First-principles data

compound  symmetry  functional  remark  result
Am1 Cs3 O6 Sb2  P-3m1  r2SCAN  -  magnetization M 0.5 μB/atom
Ag2 Bi1 Sn2  P4/mbm  r2SCAN  -  CIELAB lightness 91; redness (a*) 0.00; CIELAB b* 2; chroma C* 2
As3 Ba8 Bi1 I4  R-3m  r2SCAN+rVV10  -  energy above the ground-state hull 9 meV/atom; cohesive energy 3.91 eV per atom; mass density 4.98 g/cm^3; heat of formation with spin-orbit effects included -1.695 eV per atom
Ca1 In4 Y5  P4/mmm  r2SCAN  -  cell volume per atom 29 Å3/atom
Ba1 Ca2 Cs3 H9  P-3m1  r2SCAN  -  main component Vzz of the EFG tensor at Ba -2.31 ×10²¹ V/m²; Ba quadrupolar asymmetry parameter ηQ 0.00; Ba quadrupolar coupling magnitude 13.2 MHz; position of the highest-frequency peak in the barium NQR spectrum 6.59 MHz; main component Vzz of the EFG tensor at Ca 0.172 ×10²¹ V/m²; Ca quadrupolar asymmetry parameter ηQ 0.00
Ru3 Sn6 Sr1  Cmcm  r2SCAN  -  formation energy per atom -0.3 eV per atom
Co1 Ge2 Mn1 Sc1  I-4m2  r2SCAN  -  interband ε2 averaged over 800–2500 nm 29
N8 Sc3 Zr5  R-3m  r2SCAN  -  Drude plasma energy ħΩ_p 6.37 eV; root mean square (RMS) electron velocity on the Fermi surface 8.28 ×10⁵ m/s; product of resistivity and mean free path 10.5 ×10⁻¹⁶ Ω m²; minimum plasma frequency 6.10 eV; maximum plasma frequency 6.49 eV; product of bulk resistivity and mean free path (ρ0λ) along the optimal axis 10.1 ×10⁻¹⁶ Ω m²
Al1 Co1 Cr1 Ru1  F-43m  r2SCAN  -  mean atoms-in-molecules (AIM) basin volume for Cr 9.9 Å³; mean atoms-in-molecules (AIM) basin volume for Co 14.1 Å³; mean atoms-in-molecules (AIM) basin volume for Ru 20.4 Å³; mean atoms-in-molecules (AIM) basin volume for Al 5.4 Å³
B2 Nb1 Pd2 Ta1  Amm2  r2SCAN  -  44 component of the elastic stiffness tensor in Voigt notation 166 GPa; 55 component of the elastic stiffness tensor in Voigt notation 154 GPa; 66 component of the elastic stiffness tensor in Voigt notation 204 GPa
Bi2 Ca5 Sb2  Cmce  r2SCAN+rVV10  -  mean atoms-in-molecules (AIM) basin volume for Ca 15.7 Å³; mean atoms-in-molecules (AIM) basin volume for Bi 53.8 Å³; mean atoms-in-molecules (AIM) basin volume for Sb 46.4 Å³
Np1 Rb1 Se2  R-3m  r2SCAN+rVV10  -  hole effective mass in the ab plane 0.86 m₀; hole eff. mass (c direction) 2.7 m₀
Ga1 I7 Te1  Pc  r2SCAN with spin–orbit coupling  -  r²SCAN energy gap with spin-orbit interaction 1.68 eV
W2CoP3  C2/m  r2SCAN  -  ρλ along the worst axis 34.3 ×10⁻¹⁶ Ω m²
HoH3  P-3c1  r2SCAN  -  σ_abs/V for a small spherical nanoparticle in water at λ = 400–700 nm 3.6 μm²/μm³; σ_abs/V for a small spherical nanoparticle in water at λ = 700–1350 nm 0.01 μm²/μm³
KLiFeCl5  C2/c  r2SCAN+U+rVV10  -  shortest Fe–Cl bond length 2.21 Å; shortest Li–Cl bond length 2.28 Å; shortest K–Cl bond length 3.02 Å
C4H4CoN2O6V2  C2/c  r2SCAN+rVV10  -  magnetization M 0.0 μB/atom
K4Au8Ga  C2/m  r2SCAN  -  number of 3p electrons per potassium atom in filled states 6.0; EF-referenced center of mass of the occupied K 3p partial DOS -15.06 eV; number of 5d electrons per gold atom in filled states 9.8; EF-referenced center of mass of the occupied Au 5d partial DOS -4.30 eV; number of 4s electrons per gallium atom in filled states 1.4; EF-referenced center of mass of the occupied Ga 4s partial DOS -6.81 eV
Al1 Cr1 F6 In1  C2  r2SCAN+U  -  cell volume per atom 16 Å3/atom
Cl4 S1 Sm2  C2/c  r2SCAN shifted to the HSE06 gap  4f levels left out  direct optical absorption onset E_onset at 1 μm⁻¹ 4.67 eV; theoretical absorption onset relative to the band gap 0.08 eV; direct optical absorption onset E_onset at 10 μm⁻¹ 4.78 eV; linear absorption coefficient (direct transitions, 589 nm) 0.00 per μm; ideal PCE at 0.5 μm absorber thickness (direct transitions only) 0.0 %
C10H10BrO5P  P-1  r2SCAN+rVV10  -  24 component of the elastic stiffness tensor in Voigt notation 1.0 GPa; 25 component of the elastic stiffness tensor in Voigt notation -2.7 GPa; 26 component of the elastic stiffness tensor in Voigt notation 0.7 GPa; 34 component of the elastic stiffness tensor in Voigt notation 7.6 GPa; 35 component of the elastic stiffness tensor in Voigt notation -9.9 GPa; 36 component of the elastic stiffness tensor in Voigt notation -3.8 GPa
TiTaW6  P4/mmm  r2SCAN  -  ρλ along the worst axis 8.74 ×10⁻¹⁶ Ω m²
CuHPO3·2H2O  P2_1/c  r2SCAN+rVV10  -  energy above the ground-state hull 117 meV/atom; cohesive energy 4.05 eV per atom; mass density 2.86 g/cm^3
C26H34Ag2N10O6  P-1  r2SCAN+rVV10  -  energy above the ground-state hull 152 meV/atom; cohesive energy 4.75 eV per atom; mass density 1.90 g/cm^3